Simulation summary

Q: What does HSE give for In at the Hf position adjacent to a missing O atom in monoclinic hafnia (O site, CN = 3 (Hf), d<sub>avg</sub> = 2.08 Å, M = 0 μB (q = -1), 1 μB (q = -2)) (remark: the host also self-traps holes; such values missed their lab check)?
A: The luminescence band width at 0 K for capture of a hole by the defect with charge -2 is 0.49 eV.

Task: estimate the HSE result for an interstitial Zn atom in silicon (Si) (total magnetic moment 0 μB for q = +2 and 1 μB for q = +1) (remark: such values missed their lab check).
Answer: full width at half maximum of the emission band at 0 K for electron capture at charge +2 0.04 eV and luminescence band width at 0 K for capture of a hole by the defect with charge +1 0.05 eV

Task: estimate the HSE result for Ir at the Si position in beta-silicon nitride (total magnetic moment 0 μB for q = +1 and 1 μB for q = 0) (remark: such values missed their lab check).
Answer: full width at half maximum of the emission band at 0 K for electron capture at charge +1 0.52 eV and luminescence band width at 0 K for capture of a hole by the defect with charge 0 0.50 eV

Task: estimate the DD-r2SCAN result for S at the Si position in 4H-silicon carbide (quasi-cubic Si site, spin moment 1 μB in charge state +1 and 0 μB in charge state 0) (remark: the same atoms are lower as another defect; such values missed their lab check).
Answer: full width at half maximum of the emission band at 0 K for electron capture at charge +1 0.40 eV and luminescence band width at 0 K for capture of a hole by the defect with charge 0 0.43 eV